(010) Ba5MoO15Ti4 surface (Cmmm, No. 65), outermost layer half a plane of O, subsurface BaTiO, 2 O, BaTiO, 2 O, BaTiO, 2 O and BaMoO by DFT-r2SCAN → work function φ 4.21 eV